Cd$_{3}$Hg$_{8}$Te$_{12}$Ti (P1, no. 1), (100) facet; r2SCAN+rVV10; surface formation energy 0.3 J m-2